DFT results

According to r2SCAN+rVV10, one Ru adatom on Ru(0001) with substitutional Pt at x = 0.25 in the first atomic layer (remark: not checked against measurements; the added element's arrangement is assumed) has an adatom migration barrier for hopping in the most favorable direction of 0.849 eV. At the RPBE level, a single Ni adatom on Ta(110) (remark: the same calculation in r2SCAN+rVV10 missed its lab check on barriers) shows an adatom migration barrier for hopping in the most favorable direction of 0.465 eV. According to r2SCAN+rVV10, a single Rh adatom on W(211) (remark: this method missed its lab check on barriers; the program warned about an electronic state; the slab's magnetism may be an artefact) has an adatom migration barrier for hopping in the most favorable direction of 0.540 eV, an activation energy for adatom hopping in the second easiest direction of 1.515 eV and an exchange diffusion barrier with a surface atom of 2.036 eV. According to PBEsol, a single Mo adatom on Cu(111) with In in a quarter of its top layer (remark: not checked against measurements; functionals disagree on its spin; the added element's arrangement is assumed) has an adatom migration barrier for hopping in the most favorable direction of 0.571 eV and an exchange diffusion barrier with a surface atom of 0.923 eV. At the RPBE level, a lone W adatom on the Sn-alloyed Mo(110) surface, with Sn in 25% of top-layer sites (remark: not checked against measurements; the added element's arrangement is assumed) shows an adatom migration barrier for hopping in the most favorable direction of 1.943 eV and an exchange diffusion barrier with a surface atom of 1.895 eV. According to RPBE, an individual molybdenum adatom on a two-monolayer pseudomorphic platinum film on Ir(111) (remark: not checked against measurements; functionals disagree on its spin; the added element's arrangement is assumed) has an adatom migration barrier for hopping in the most favorable direction of 0.153 eV.